First-principles data

When CdI2-type hafnium disulfide is calculated with HSE06 hybrid DFT, the calculated Eg is 1.76 eV. In experiments on HfS2 (P-3m1), the band gap is 1.96 eV (n-type).

When monoclinic lithium zirconium oxide (Li6Zr2O7) in C2/c, #15 is calculated with HSE06 hybrid DFT, the calculated Eg is 5.71 eV.